First-principles data

compound, space group, system, theory, result
HfPtSi, F-43m, temperature: 300, HSE, "κL along c at room temperature (HSE06, phonon BTE) 28.05 W/m-K"
Rb3MgTiBr9, P-31m, -, r²SCAN, mass per unit volume 3.82 g/cm³; ΔE vs. competing phases 16 meV per atom; cohesive energy (E_coh) 3.21 eV/atom
KTaO2, R3m, -, TASK, calculated TASK lowest direct band gap minus fundamental band gap 0.00 eV
MgTi4N5, I4/m, -, GGA-PBEsol, mass per unit volume 5.08 g/cm³; ΔE vs. competing phases -1 meV per atom; electronic DOS g(EF) 0.27 per eV per atom
B4As3P, P-43m, -, r²SCAN, modulus of elasticity in shear 145 GPa; modulus of elasticity in tension 328 GPa
CaIr4Sn2Sb10, P1, -, r²SCAN, volume 24 Å3/atom
NiZr(BO3)2, R-3, -, HSE, calculated smallest valence-to-conduction band separation at the same k-point 5.18 eV
Ba2Ag, R-3m, -, "r²SCAN, from the optical spectrum", free-carrier plasma frequency ωp 2.94 eV
Mg3CdSe4, P-43m, -, r²SCAN+rVV10, "lattice thermal conductivity along the a axis at room temperature from the Boltzmann transport equation with r2SCAN 8.50 W/m-K; lattice thermal conductivity along the b axis at room temperature (BTE, r2SCAN) 8.50 W/m-K; c-axis κ_lat at room temperature from first-principles Boltzmann transport (r²SCAN) 8.50 W/m-K; phonon mean free path at which the normalized cumulative κL reaches 0.5 (BTE with r2SCAN, T = 300 K) 92.7 nm; κL (avg., isotopically pure, 300 K, r2SCAN-BTE) 8.86 W/m-K; fractional four-phonon contribution to the inverse lifetime of heat-carrying phonons at room temperature from Boltzmann transport theory at the r2SCAN level 17.2 %"
Os3AgB2, P-6m2, -, r²SCAN+rVV10, enthalpy of formation 0.1 eV/atom
MgFeTi4O10, Amm2, -, "r²SCAN+U, Reuss's bound at 300 K", "bulk modulus at room temperature (Reuss average, r2SCAN+U) 173.4 GPa"
MgCuGa2, P42/mnm, -, "r²SCAN, from the optical spectrum", free-carrier plasma frequency ωp 6.21 eV
FeGa2Al, P-421m, -, r²SCAN, enthalpy of formation -0.1 eV/atom
Ni6SiO8, Fm-3m, -, r²SCAN, largest local moment 1.58 μ_B; saturation magnetic polarisation Js 0.00 T; energy change from FM to the most stable non-FM ordering -147.8 meV per magnetic atom
half-Heusler TiNiGe, F-43m, -, r²SCAN, volume 15 Å3/atom
Ba3Mn7O10, Cmcm, -, r²SCAN+U, modulus of elasticity in shear 49 GPa; modulus of elasticity in tension 128 GPa
MgMnGe3O8, P63mc, (10-10) facet, r²SCAN+U, γ_surf 1.2 J m-2
CdGa2SiN4, Pmn21, -, r²SCAN+rVV10, net spin moment 0.0 μB per atom
ZnAl2GeN4, I-42m, -, HSE, net spin moment 0.0 μB per atom
Be2PH, P21/m, -, r²SCAN+rVV10, modulus of elasticity in shear 57 GPa; modulus of elasticity in tension 131 GPa
AgCuZn2Au2Si2Te8, P2, -, r²SCAN, modulus of elasticity in shear 22 GPa; modulus of elasticity in tension 57 GPa
(NO)(PF6), P212121, -, r²SCAN+rVV10, volume 12 Å3/atom
TaV7O, I-4m2, spin-orbit: if heavy, "Eliashberg theory (on r²SCAN's linear response, with PBEsol's spin-orbit correction)", "r2SCAN superconducting coherence length in the clean limit, including any spin-orbit correction 171 nm; r2SCAN Fermi-surface spread of the superconducting gap Δk, including any spin-orbit correction 27 %; λ⟨ω²⟩ (r2SCAN, with any SOC correction) 368 meV²"
KSr3Ti2Ta2O12, P4/mmm, (001) facet, r²SCAN, γ_surf 1.2 J m-2
NiAlSi, P42/mmc, -, r²SCAN, volume 14 Å3/atom
BaSrLa2Ga2O8, P21, temperature: 300, "Boltzmann equation in PET-MAD, on a structure that the potential relaxed and DFT didn't", "off-diagonal share of the lattice thermal conductivity at room temperature in an MLIP-based BTE calculation 44.29 %; 4ph share of the total scattering rate of heat-carrying phonons at room temperature (phonon BTE with an ML potential) 9.6 %; phonon mean free path at 50% cumulative lattice thermal conductivity at room temperature (BTE, machine-learning potential) 8.1 nm; aa component of the lattice thermal conductivity tensor at room temperature (phonon Boltzmann equation, ML interatomic potential) 1.21 W/m-K; BTE-calculated LTC along the b axis at room temperature using a machine-learning force field (MLFF) 1.11 W/m-K; c-axis κ_lat at room temperature from Boltzmann transport with a machine-learned force field 1.50 W/m-K"
RbKLiFeF6, F-43m, -, r²SCAN, largest local moment 4.03 μ_B; saturation magnetic polarisation Js 0.00 T; energy change from FM to the most stable non-FM ordering -2 meV per magnetic atom
Ti2PoO6, Pbcn, -, r²SCANh, volume 11 Å3/atom
Mo2Te3Se, P63/mmc, temperature: 300, r²SCAN+rVV10, c-axis κ_lat at room temperature from first-principles Boltzmann transport (r²SCAN) 2.08 W/m-K
GaAl4Sb5, R3m, -, r²SCAN+rVV10, bulk modulus B0 57 GPa
Al3AsSe3, R3m, (20-25) facet, r²SCAN+rVV10, γ_surf 0.8 J m-2
KMnVO4, R-3, -, HSE, HSE06 maximum zone-center phonon frequency without the non-analytical term correction 961 cm-1; integrated molar absorption coefficient of the strongest IR line at the HSE06 level 2765 km/mol per formula unit; summed intensity of all IR-active modes per unit volume with the HSE06 hybrid functional 43.59 km/mol per Å³; HSE06-calculated ratio of the strongest infrared line's strength to the summed strength of all lines 57 %; position of the strongest IR peak (HSE06) 729 cm-1